Calculated properties

SevenNet-l3i5 (machine-learned potential) run on chalcopyrite ZnGeAs₂, ε_biax = +3% in the (001) plane finished: E_strain = 9.339 meV/atom, average in-plane stress (tensile positive) = 2.094 GPa
DFT (PBE) run on AgNa₇B₄O₁₀ [P1] finished: electron effective mass m* = 0.56 m0
DFT-LDA run on NiVRbO₆ [Imma] (remark: doubtful) finished: net magnetization = 0.11 Bohr magnetons per atom
MACE-MPA-0 (machine-learned potential) run on Li2NbBiO6 [R-3] finished: volume per atom = 11.9 Å³/atom
DFT (PBE) run on FeRu3Zn2Pb2 [I4mm], on the lattice of FeRu3Zn2Ge2 finished: mean nearest-neighbour distance = 2.549 Å, avg. NN distance at the Pb site (8 neighbors) = 2.703 Å
MACE-MPA-0 (machine-learned potential) run on MnAu₂GeS₄ [I4̄2m] (remark: without LO-TO splitting) finished: highest-frequency Γ mode without LO–TO splitting = 294 cm⁻¹
DFT-LDA run on Mg₂LiGe [Fm3̄m] finished: calculated Eg = 0.00 eV
DFT (PBEsol) run on Ni₃Co₃Ru₂ [P4mm], with the lattice vectors of Fe₂Co₃Ni₃ finished: mean nearest-neighbour distance = 2.448 Å, avg. NN distance at the Ru site (12 neighbors) = 2.465 Å